Computed values

Ba₂SrNa (No. 216) by DFT-PBEsol (remark: without LO-TO splitting) => highest phonon wavenumber at q = 0 (without LO–TO splitting) 105 cm-1